Computed values

crystal & space group & system & functional & remark & result \\
\hline
Pd$_3$Co$_7$ & No. 12 & - & HSE06 & - & total magnetic moment per atom 1.51 Bohr magnetons per atom \\
Cs$_2$K$_2$Zn$_4$Sb$_3$P & No. 8 & under uniaxial strain of +2.4% in the [001] direction & HSE12 & - & calculated bandgap energy 0.90 eV \\
NbInF$_3$ & No. 221 & - & LDA (VWN) & - & density of electronic states g(E) within roughly 0.2 eV on either side of the Fermi level 1.275 states/eV per atom \\
MnCu$_2$Ga & No. 216 & - & PBEsol & - & formation energy from the elements -0.02 eV atom⁻¹ \\
Ruddlesden-Popper strontium orthotitanate & - & +1.5% biaxial strain in (001), no Poisson relaxation & mBJ & doubtful & CBM effective mass 0.85 m₀ \\
Hf$_2$Ti$_4$NiSb & No. 6 & (100) in-plane biaxial strain of +1.6% & r2SCAN & - & longest Ti–neighbour distance in the first coordination sphere 3.268 angstrom; strain along the (100) plane normal -1.046 % \\
CaGa$_2$Se$_2$Te$_2$ & No. 66 & - & HSE06 & - & v$_t$ (polycrystal) 1.424 km s⁻¹; Debye temperature Θ$_D$ from the average sound velocity 155.5 K \\
CrIr2Co & Pmmn & - & PET-OMat-S (machine-learned potential) & without LO-TO splitting & maximum zone-center phonon frequency (no LO-TO splitting) 298 1/cm \\